With PBE+D4, we obtain for a freestanding sheet of BiSb5Te9 [Cm] (number of layers: 1) a calculated lowest direct band-gap energy E_dir of 0.954 eV.

Calculations on Ga2Al2PN3 (110) [Fmm2] (7.2 Å slab) with GGA-PBE yield a calculated lowest direct band-gap energy E_dir of 0.783 eV.